DFT results

We ran PBE on a (100) film of RhGe (about 9 Å thick, with As for the outermost Ge) and found that its density of states within about 0.2 eV of the Fermi level is 0.617 states/eV per atom.